Calculated properties

| Compound | Symmetry | Method | Remark | Heat of formation [eV/atom] |
|---|---|---|---|---|
| Sc3HfAl2C2 | P3m1 | PBEsol | - | -0.54 |
| InLaCuGa2 | I-4m2 | AM05 | - | -0.47 |
| Hf3C2N | P-3m1 | SevenNet-0 (machine-learned potential) | - | -1.31 |
| ScTi3Sb2P2 | P3m1 | PET-OMat-S (machine-learned potential) | - | -0.97 |
| HgZn3Se3Te | R3m | PET-OMAD-S (machine-learned potential) | - | -0.47 |
| V4InSiC2 | P-6m2 | HSE06 | - | -0.56 |
| Hf2SiP3 | P-4m2 | RPA@r²SCAN | doubtful: it includes the strain energy of another functional's geometry | -0.87 |
| Mg2AuAs | Fm-3m | vdW-DF | - | -0.46 |
| Mg2AsI | R3m | MACE-MPA-0 (machine-learned potential) | - | -0.72 |
| NaZr2BiTe2 | R-3m | BLYP | doubtful: it includes the strain energy of another functional's geometry | -0.68 |
| Hf3Zr2TiAu3Cu3 | Cmm2 | r2SCAN | - | -0.35 |
| IrPt3 | Pmmm | PET-OMAD-S (machine-learned potential) | - | 0.04 |